Simulation summary

compound, system, functional, remark, result
OH-terminated amorphous SiO₂ (4.1 OH nm⁻²), "band of the Si-O stretch of OH bonded to Si (mixed with the motion of the slab's own bonds; the lower in wavenumber of 2 such; one mode per cell) at the reacting site after the step O-H* + SiMe3(NMe2) → O-SiMe2(NMe2)* + CH4, cell covering 1.5 square nanometres", DFT-PBEsol, "not checked against measurements; one small patch, and a learned potential made the glass; the product may have lower forms; rough, from few k-points", "infrared band strength per cell, summed over the two in-plane axes 160 km/mol"
otherwise H-covered Si(001)-2×1, "band of the bend of SiH bonded to B and two Si (mixed with the rock of BH2 bonded to Ge and Si; one mode per cell) at the reacting site after the step BH3(g) → BH2* + H* (at the two atoms of one dimer (bare Si and bare Ge)), 2.4 nm² cell", rev-vdW-DF2, not checked against measurements; the product may have lower forms, "integrated IR absorption intensity per cell, polarised along the surface normal 0.0 km/mol"